1. amorphous indium gallium oxide with an atomic In:Ga ratio of 1:1, O atom (bonded to 3 In and 1 Ga; 2.89 Å from the defect) at an O vacancy with one H 2.1 Å away (charge -1; as H on metal; the missing O was bonded to 2 In and 1 Ga; the metals nearest to the vacant site are Ga at 1.6 Å, In at 2.0 Å, In at 2.2 Å, In at 3.7 Å and Ga at 3.7 Å): LAK on r²SCAN geometries (remark: such values missed their lab check; a learned potential made the glass; it may ionize in a larger cell; metals trap two of the electrons, and in HSE06 such forms are almost never as stable as charge +1) ¹⁷O C_Q 1.58 MHz
2. bare Rh(111), band of the skeletal bend at CH bonded to two C and Rh (mixed with the skeletal bend at Rh bonded to two C and 9 Rh; bend of CH bonded to two C and Rh; the highest in wavenumber of 3 such; one mode per cell) at the reacting site after the step RuCp2 → Ru(C5H5)* + C5H5*, 1.0 nm² cell: PBEsol (remark: such values missed their lab check in r2SCAN+rVV10; the product may have lower forms) harmonic wavenumber 739 cm⁻¹
3. reaction Si3H8* → SiH3SiHSiH3* + H* on Si-terminated IrSi(011) (axes b < a < c) precovered with 2.5 CH2CHCH2 per nm², simulation cell of 1.57 nm² in the surface plane: harmonic transition-state theory on rev-vdW-DF2 (remark: this method missed its lab check on clean surfaces' barriers; the layer rearranges into a higher form than its reference, and a lower one may exist) base-10 logarithm of the reaction probability per incident gas molecule at 300 °C, if not blocked by the layer -8.3
4. Ti-doped GaN (P63mc, 6.25% of Ga sites substituted, 2.7×10²¹ cm⁻³), neutral dopants in periodic images, cell of undoped host at r2SCAN, C<sub>s</sub>, no SOC: TASK on r²SCAN geometries (remark: not checked against measurements; another form is close in energy, and other methods may prefer it; dopant states pin the Fermi level, so the carrier count is an estimate) mean energy of the minority-spin Ti d level in the conduction band relative to the VBM 5.49 eV, minimum energy of the minority-spin Ti d band within the conduction band, measured from the valence-band edge 4.64 eV, top of the spin-minority Ti d states lying in the conduction band relative to the valence band maximum 7.04 eV, occupancy of the minority-spin Ti d level in the conduction band 0.0 %, Ti weight of the minority-spin Ti d level in the CB 61 %
5. Ni<sub>2</sub>Al<sub>3</sub> (space group P-3m1), La<sub>Ni</sub>, element-rich limits at μ<sub>i</sub> = μ<sub>i</sub>(pure element) or where a vacancy formation energy reaches zero, other compounds neglected: PBEsol on r²SCAN geometries (remark: not checked against measurements) La impurity formation energy in the Ni-rich limit, referenced to bulk La 2.97 eV, La impurity formation energy in the Al-rich limit, referenced to bulk La 1.41 eV
6. zinc-blende SiC, Fe<sub>Si</sub>, 3C polytype, charge 0, spin 2, about C3v symmetry, nucleus: C with 4 Si at 1.88 to 1.89 Å, 4.76 Å from the atom with the most spin, mean of 6 alike: HSE06 (remark: may be spin-contaminated) ¹³C isotropic hyperfine parameter a<sub>iso</sub> 2.59 MHz, ¹³C anisotropic hyperfine parameter b (A∥ = a + 2b) 0.53 MHz, net unpaired spin inside the atomic Voronoi polyhedron 0.015 electrons, site-projected net spin of s character (PAW sphere) 0.002 electrons, p-projected spin magnetization within the atom's PAW sphere 0.008 electrons
7. pristine Si<sub>0.5</sub>Ge<sub>0.5</sub>(100) with buckled dimers in a p(2×2) arrangement, C atom (bonded to 3 H and Si; one of 3 alike) of intact adsorbed SiMe3(NMe2), adsorbed at an areal density of 0.82/nm²: HSE06 ΔSCF on r²SCAN+rVV10 geometries (remark: its lab check passed, but had no case like this; one random arrangement of the alloy) C 1s BE (vs. E<sub>vac</sub> of the adsorbate-free surface, one-point calibration to experiment) 289.61 eV
8. Ti[N(CH3)2]4 adsorbed on the clean (111) surface of Pd, intact molecule, surface coverage 0.95 nm^-2: r²SCAN+rVV10 surface deformation energy 0.29 eV, E(adsorbate in adsorbed geometry) − E(relaxed free adsorbate) 1.51 eV, interaction energy of the deformed adsorbate and surface -4.95 eV, non-local dispersion part of the adsorption energy -1.37 eV
9. elementary step Si<sub>2</sub>Cl<sub>6</sub>* → SiCl<sub>2</sub>SiCl<sub>3</sub>* + Cl* on the Ni/Si-terminated NiSi(111) surface precovered by 1.9 acac nm⁻², 1.54 nm² cell, acac: acetylacetonate: optB88-vdW//rev-vdW-DF2 (remark: the same calculation in rev-vdW-DF2 missed its lab check on clean surfaces' barriers) E<sub>TS</sub> − E<sub>IS</sub>, with the adsorbed reactant as initial state 0.86 eV, E<sub>a</sub>,app (from the gas-phase reactant) -0.01 eV
10. aqueous cleavage of the Si-N bond of the silicon oxynitride cluster model Si(OSiH<sub>3</sub>)<sub>3</sub>-NHSiH<sub>3</sub> by two HF, 3 extra explicit H2O, [preassociated etchant] = 1 M, associative mechanism: ωB97M-V/C-PCM//B3LYP-D4 (remark: this method missed its lab check; the change with temperature is unreliable; ωB97M-V's Si-N barriers are far below those from measured etch rates) per-bond log10 TST rate (rate in s⁻¹) for 1 M preassociated etchant at T = 80 °C 3.4
11. dissociation of [Mg(C<sub>2</sub>HO<sub>4</sub>)(H<sub>2</sub>O)<sub>4</sub>]⁺ into [Mg(C<sub>2</sub>O<sub>4</sub>)(H<sub>2</sub>O)<sub>4</sub>] and H⁺ in aqueous solution, ligand, in any protonation state: oxalate: ωB97M-V/SMD//B3LYP-D4 with 12 explicit outer waters (remark: this method missed its lab check; the method's mean absolute error on like measurements is 1.6 log units) acidity constant pK_a at 25 °C -1.3, ΔG° of reaction at 25 °C -7.3 kJ/mol
12. clean Ge(100)-p(2×2) with buckled dimers, N atom (in C6H18N3Sn; bonded to 2 C and Sn, and to Ge of the surface; one of 2 alike) of the adsorbed product of the step Sn(NMe2)4 → Sn(NMe2)3* + NMe2*, adsorbed at an areal density of 0.78/nm²: PBEsol ΔSCF on r²SCAN+rVV10 geometries (remark: its lab check passed, but had no case like this; the product may have lower forms) N 1s BE (vs. E<sub>vac</sub> of the adsorbate-free surface, one-point calibration to experiment) 404.05 eV
13. Zr at the coincidence interface of Mo(110) with TiN(001), one solute atom per 0.84 nm², matched at 12:10 surface cells, rotated by 26.2°, TiN strained by -1.9% and -4.1%: r²SCAN (remark: not checked against measurements; an idealized interface, with no sites tried inside the TiN; the fracture surfaces are metastable) free-surface segregation energy of a substitutional solute in molybdenum, segregated to the Mo fracture surface (negative if bound) -1.24 eV
14. GaSb, Au<sub>i</sub>, optimal growth conditions for doping, Au at -0.06 eV on a chemical-potential scale where the pure element is 0: r²SCAN+rVV10 with HSE06 band edges (remark: an unsure finite-size correction; a lower state may be missing; not checked against measurements) formation energy E<sub>f</sub> of the defect with charge +1 for a Fermi level at the top of the valence band 1.40 eV, formation energy E<sub>f</sub> of the defect with charge 0 for a Fermi level at the top of the valence band 2.20 eV, formation energy with the Fermi level at midgap 1.84 eV
15. gaseous SF, name: sulfur monofluoride: binary-encounter-Bethe (BEB) theory on G0W0 levels//ωB97X-D3(BJ) (remark: not checked against measurements) electron impact energy at maximum σ<sub>ion</sub> 82 eV
16. RhSi (space group P213), cleavage on the (110) plane, B20 structure, cut between atomic planes 0.44 Å apart, with Si outermost on both sides: r²SCAN rigid decohesion energy at an opening of 0.15 Å 0.144 J m-2, rigid decohesion energy at an opening of 0.3 Å 0.481 J m-2, rigid decohesion energy at an opening of 0.45 Å 0.909 J m-2, rigid decohesion energy at an opening of 0.5 Å 1.058 J m-2, rigid decohesion energy at an opening of 0.6 Å 1.357 J m-2, rigid decohesion energy at an opening of 0.8 Å 1.913 J m-2
17. AlN, Cd<sub>Al</sub>, charge 0, spin 1/2, about C3v symmetry, nucleus: Al with 4 N at 1.89 to 1.92 Å, 7.14 Å from the atom with the most spin: r²SCAN on HSE06 geometries (remark: the isotropic part lacks core polarization) isotropic hyperfine parameter a for ²⁷Al 2.54 MHz, ²⁷Al dipolar hyperfine coupling b (A<sub>∥</sub> = a<sub>iso</sub> + 2b) 0.58 MHz
18. single O<sub>2</sub> molecule in an interstitial position in amorphous 1:2 In-Zn oxide, void-adjacent site average: HSE06 (remark: a learned potential made the glass; not checked against measurements, and a related check on crystals missed) U_eff 0.52 eV
19. bare bixbyite In2O3(111), surface In atom (bonded to 5 O, and to O of the adsorbate; 0.9 Å below the adsorbate-free surface's top heavy atom; one of 2 alike) beside reacted HCOOH (split into CHO2 (on In) and H (on O)), coverage 0.56 per nm²: r²SCAN ΔSCF on r²SCAN+rVV10 geometries (remark: other products may be lower) In 3d5/2 core-level shift with respect to the substrate line 0.20 eV, initial-state component of the In 3d5/2 binding energy shift with respect to the substrate line -0.02 eV, In 3d5/2 XPS shift due to final-state effects, measured from the substrate's own peak 0.22 eV
20. ZnO (P63mc) with Bi on 2.78% of the Zn sites (1.2×10²¹ cm⁻³), periodic array of neutral dopants, at the undoped r2SCAN lattice, no spin-orbit coupling: LAK on r²SCAN geometries (remark: the same calculation in HSE06 missed its lab check) computed ΔE<sub>g</sub> on doping (host-like band edges) 0.345 eV
21. alpha-quartz SiO<sub>2</sub>, nearest-neighbor S<sub>O</sub>–S<sub>O</sub> pair, charge +1, spin 1/2, about C2 symmetry, nucleus: Si with 3 O at 1.59 to 1.60 Å and 1 S at 2.15 Å, 2.15 Å from the atom with the most spin, mean of 2 alike: PBEsol on HSE06 geometries (remark: the isotropic part lacks core polarization) isotropic hyperfine interaction with the ²⁹Si nucleus -0.44 MHz, A<sub>dip</sub>(²⁹Si) (A∥ = A<sub>iso</sub> + 2A_dip) -1.03 MHz
22. MgO (space group Fm-3m), Cu on Mg's site, neutral, 1 unpaired electron, 1e20 defects/cm³, 300 K, relaxation-time approximation: r²SCAN + T-matrix and Boltzmann transport (remark: this method missed its lab check; leaves out scattering by the defect's spin or reorientation) phonon frequency at 50% thermal conductivity accumulation 6.7 THz, phonon mean free path at 50% cumulative thermal conductivity 26 nm
23. amorphous HfO<sub>2</sub> surface with F at an areal density of 6.7 atoms/nm², Al atom (bonded to 3 C, and to O of the surface) of intact adsorbed AlEt3, adsorbed at an areal density of 0.84/nm²: HSE06 ΔSCF on r²SCAN+rVV10 geometries (remark: its lab check passed, but had no case like this; one small patch, and a learned potential made the glass; the surface is metastable, as it has a lower form; its calibration, in a metal, may not carry over) Al 2p3/2 BE (vs. E<sub>vac</sub> of the adsorbate-free surface, one-point calibration to experiment) 78.05 eV
24. initially bare TiN(100), with N replaced by 2 O at 8.4 per nm², recoil ejection of TiO from the surface, Ti at z<sub>top</sub> − 2.55 Å (z<sub>top</sub> = highest atom), TiO kicked as one unit along the outward normal with its shared ligands, bonded to the surface via 1 Ti-N, 3 Ti-O and 2 O-Ti, A = 0.71 nm², T = 0 K: r²SCAN avg. Bader charge (bonded N neighbors, pre-kick) -1.69 e, avg. Bader charge (bonded O neighbors, pre-kick) -1.26 e, avg. Bader charge (bonded Ti neighbors, pre-kick) 1.88 e
25. TaSi2 (space group P6222), free-standing 1.31 nm thick (0001) film, 6 atomic layers: r²SCAN relaxed interlayer distance between layers 1 and 2 from the top 2.209 Å, relaxed interlayer distance between layers 2 and 3 from the top 2.196 Å, relaxed interlayer distance between layers 3 and 4 from the top 2.196 Å
26. WSe<sub>2</sub>, recoiling Se atom, 2H polytype, coordinated by 3 W, 150-atom supercell, T = 0 K, r2SCAN+rVV10 lattice parameters, recoil direction about 3° from [000-1] and 128° from the direction to a bonded neighbor, impact parameter 0.2 Å with the W atom 4.9 Å ahead, single trajectory at a recoil energy of 46.9 eV: PBEsol on r²SCAN geometries (remark: not checked against measurements; run without spin, though a magnetic state lies lower) stored energy of the relaxed damage 7.92 eV
27. CuCl(110), reaction Cu* + SMe2(g) → Cu(SMe2)* at a top Cu atom (originally bonded to 3 Cl), lateral cell area of 1.60 nm²: HSE06-D3(BJ)//r²SCAN+rVV10 (remark: not checked against measurements; the whole slab distorted, so it may not be the real surface) energy of reaction for ligand uptake -1.02 eV
28. gas-phase dissociative ionization e⁻ + BH(iPr)2 → B(iPr)2⁺ + H + 2 e⁻: B2GP-PLYP-D3(BJ)//ωB97X-D3(BJ) (remark: not checked against measurements) thermochemical threshold at 0 K 10.00 eV
29. beta-Ga<sub>2</sub>O<sub>3</sub> (space group C2/m), nearest-neighbor Ti<sub>Ga</sub>–H<sub>i</sub> pair, charge +1, at a 6-fold site of Ga, C1 symmetry, local vibrational mode: the highest of 2, mainly a stretch of O-H: r²SCAN (remark: rough, as the stretch pulls hard on its neighbours) harmonic frequency shift on replacing the defect's hydrogen with deuterium -919.8 cm⁻¹, harmonic frequency ratio r = ω(H)/ω(D) for deuterium substitution of the defect's hydrogen 1.374, harmonic wavenumber shift Δν for ¹⁸O-for-¹⁶O substitution at one oxygen atom 0.98 Å from the defect's hydrogen -11.0 cm⁻¹
30. clean (-111) surface of monoclinic ZrO<sub>2</sub>, ordered monolayer of the phosphonic acid C11H25O4P (R-PO(OH)2 → RPO3H* + H*, R = 11-hydroxyundecyl, H* on a surface anion), molecular coverage 4.51 nm⁻², 2 per periodic cell: rev-vdW-DF2 (remark: a proton has passed between the heads, so the equation gives their average form) count of tail torsion angles in the gauche state 0 per cell, average number of molecule–surface bonds 1.5 per molecule, avg. bond length, adsorbate O to substrate Zr 2.19 Å
31. P substituting for Ru at the Σ7 (321)[-111] symmetric tilt grain boundary in CsCl-type RuAl, 1.0 solute atoms per nm²: LAK + Landauer transport (remark: the same calculation in r2SCAN missed its lab check on pure metals' clean boundaries; may not be converged) change in specific resistance relative to the clean grain boundary 0.23 fΩ m², RA 1.41 fΩ m², mean electron reflectivity 65.9 %, area-normalised Landauer conductance, G/A 0.4658 ×10¹⁵ S/m²
32. amorphous phase of In-Ga-Zn-O with 1:4:1 cation stoichiometry, metal with the most spin at an O vacancy holding one H (charge 0; with one electron trapped on metals): HSE06 on r²SCAN geometries (remark: not checked against measurements; a learned potential made the glass; this method's Ga and In couplings were 30 to 70% too small in two measured radicals; the isotropic part lacks core polarization; such forms are almost never the stable ones; some sites may ionize in a larger cell; some sites have a separate and much higher structure than the next lower charge's) isotropic ⁶⁹Ga hyperfine coupling (mean over the 4 sites where it's bonded to 4 O) 2713 MHz